Computed values

hexagonal Ba3(BO3)As in P6_3/mmc, (11-20) surface plane
functional: r²SCAN
depth of the valence band maximum below the vacuum level in semilocal DFT: 3.38 eV
χ (semilocal DFT): 1.56 eV

monoclinic CdSbP in C2, (11-2) surface plane
functional: r²SCAN+rVV10
depth of the valence band maximum below the vacuum level in semilocal DFT: 4.97 eV
χ (semilocal DFT): 4.54 eV

BiInO3 in Pna21, (100) surface, atoms: as cut, against: GaAs
functional: r²SCAN
depth of the valence band maximum below the vacuum level in semilocal DFT: 6.98 eV
χ (semilocal DFT): 3.52 eV
semilocal CBO vs. GaAs: 0.64 eV
semilocal valence band offset (hole barrier) from GaAs: 1.86 eV
lower of the electron and hole injection barriers from GaAs in non-hybrid DFT: 0.64 eV

Bi5Ta3O15 in Pnc2, (100) surface, atoms: as cut
functional: r²SCAN+rVV10
remark: from the mean of two faces 0.8 eV apart
depth of the valence band maximum below the vacuum level in semilocal DFT: 3.49 eV
χ (semilocal DFT): 1.64 eV

monoclinic Na2UTe2O10 in C2/m, (110) surface plane
functional: r²SCAN+rVV10
depth of the valence band maximum below the vacuum level in semilocal DFT: 7.35 eV
χ (semilocal DFT): 4.85 eV

orthorhombic Ca5In2Sb6 in Pbam, (010) surface plane, against: water
functional: r²SCAN+rVV10
depth of the valence band maximum below the vacuum level in semilocal DFT: 3.05 eV
χ (semilocal DFT): 2.73 eV

tetragonal BaSrTi2O6 in I4mm, (110) surface plane
functional: r²SCAN
remark: from the mean of two faces 3.3 eV apart
depth of the valence band maximum below the vacuum level in semilocal DFT: 4.96 eV
χ (semilocal DFT): 2.70 eV

monoclinic NaGaGeS4 in P2_1/c, (100) surface plane
functional: r²SCAN+rVV10
depth of the valence band maximum below the vacuum level in semilocal DFT: 6.90 eV
χ (semilocal DFT): 3.85 eV

orthorhombic Zn2AlO2N in Cmc2_1, (010) surface plane
functional: r²SCAN+rVV10
depth of the valence band maximum below the vacuum level in semilocal DFT: 6.31 eV
χ (semilocal DFT): 4.04 eV

tetragonal CdZn3S4 in I-42m, (110) surface plane
functional: r²SCAN+rVV10
depth of the valence band maximum below the vacuum level in semilocal DFT: 6.30 eV
χ (semilocal DFT): 3.96 eV

rhombohedral LiGe3AsTe5 in R3m, (21-310) surface plane, atoms: as cut
functional: r²SCAN+rVV10
depth of the valence band maximum below the vacuum level in semilocal DFT: 4.80 eV
χ (semilocal DFT): 4.16 eV

ilmenite-type ZnSnO3, (0001) surface plane
functional: r²SCAN+rVV10
depth of the valence band maximum below the vacuum level in semilocal DFT: 7.04 eV
χ (semilocal DFT): 4.86 eV

monoclinic CuNb3O8 in P2_1/c, (101) surface plane
functional: r²SCAN+rVV10
depth of the valence band maximum below the vacuum level in semilocal DFT: 5.82 eV
χ (semilocal DFT): 4.98 eV

two-layer pseudowollastonite (CaSiO3) in C2/c, (100) surface plane, against: GaN
functional: r²SCAN
depth of the valence band maximum below the vacuum level in semilocal DFT: 6.30 eV
χ (semilocal DFT): 0.85 eV

monoclinic ScGaO3 in C2/m, (100) surface plane
functional: r²SCAN
depth of the valence band maximum below the vacuum level in semilocal DFT: 6.65 eV
χ (semilocal DFT): 2.47 eV

cubic La3YO6 in Ia-3, (111) surface plane, against: InP
functional: r²SCAN
depth of the valence band maximum below the vacuum level in semilocal DFT: 5.27 eV
χ (semilocal DFT): 1.77 eV

monoclinic SrAl4O7 in C2/c, (31-1) surface plane
functional: r²SCAN+rVV10
remark: about 0.4 eV less on a face of like energy
depth of the valence band maximum below the vacuum level in semilocal DFT: 7.26 eV
χ (semilocal DFT): 2.84 eV

tetragonal CdAl4Sb4S in I-4, (312) surface plane
functional: r²SCAN+rVV10
depth of the valence band maximum below the vacuum level in semilocal DFT: 5.11 eV
χ (semilocal DFT): 3.58 eV

mariinskite (BeCr2O4), (121) surface plane
functional: r²SCAN+rVV10
depth of the valence band maximum below the vacuum level in semilocal DFT: 6.09 eV
χ (semilocal DFT): 3.49 eV

orthorhombic ZnAl2GeN4 in Pmn2_1, (010) surface plane
functional: r²SCAN+rVV10
remark: about 0.6 eV less on a face of like energy
depth of the valence band maximum below the vacuum level in semilocal DFT: 6.44 eV
χ (semilocal DFT): 2.90 eV

hexagonal CsHg(NO3)Cl2 in P6_3/mmc, (0001) surface plane
functional: r²SCAN+rVV10
depth of the valence band maximum below the vacuum level in semilocal DFT: 6.11 eV
χ (semilocal DFT): 2.51 eV

ferroelectric LiNbO3 in R3c, (11-20) surface, atoms: as cut
functional: r²SCAN+rVV10
depth of the valence band maximum below the vacuum level in semilocal DFT: 9.36 eV
χ (semilocal DFT): 5.36 eV
experimental value: LiNbO3 (R3c): electron affinity 1.5 eV

Li2NbOF5 in Cm, (010) surface, atoms: as cut, against: InP
functional: r²SCAN+rVV10
depth of the valence band maximum below the vacuum level in semilocal DFT: 7.62 eV
χ (semilocal DFT): 2.85 eV

tetragonal Sr2CaTi3O9 in P4/mmm, (110) surface plane, atoms: as cut, against: water
functional: r²SCAN+rVV10
depth of the valence band maximum below the vacuum level in semilocal DFT: 8.11 eV
χ (semilocal DFT): 5.83 eV

CuHg2GaS4 in I-42m, (001) surface
functional: r²SCAN+rVV10
remark: about 0.6 eV more on a face of like energy
depth of the valence band maximum below the vacuum level in semilocal DFT: 5.00 eV
χ (semilocal DFT): 4.73 eV

orthorhombic GaAl4Sb5 in Imm2, (010) surface plane, atoms: as cut
functional: r²SCAN+rVV10
depth of the valence band maximum below the vacuum level in semilocal DFT: 4.92 eV
χ (semilocal DFT): 3.64 eV

orthorhombic LiGaS2, (010) surface plane, atoms: as cut
functional: r²SCAN+rVV10
depth of the valence band maximum below the vacuum level in semilocal DFT: 6.12 eV
χ (semilocal DFT): 2.45 eV

orthorhombic AlSb3O6 in Cmc2_1, (110) surface plane
functional: r²SCAN+rVV10
remark: the crystal distorts in a learned potential
depth of the valence band maximum below the vacuum level in semilocal DFT: 6.06 eV
χ (semilocal DFT): 2.67 eV

monoclinic PrAsO3 in P2_1/c, (101) surface plane
functional: r²SCAN+rVV10
remark: 4f levels left out
depth of the valence band maximum below the vacuum level in semilocal DFT: 6.35 eV
χ (semilocal DFT): 2.84 eV

cubic LiSbF6 in Fm-3m, (100) surface plane, atoms: as cut
functional: r²SCAN+rVV10
depth of the valence band maximum below the vacuum level in semilocal DFT: 10.79 eV
χ (semilocal DFT): 4.70 eV

monoclinic HgMnCl4 in P2/m, (100) surface plane
functional: r²SCAN+rVV10
depth of the valence band maximum below the vacuum level in semilocal DFT: 6.96 eV
χ (semilocal DFT): 5.14 eV

tetragonal CuInTe2 in I-42d, (110) surface plane, atoms: as cut
functional: r²SCAN+rVV10
depth of the valence band maximum below the vacuum level in semilocal DFT: 4.69 eV
χ (semilocal DFT): 4.05 eV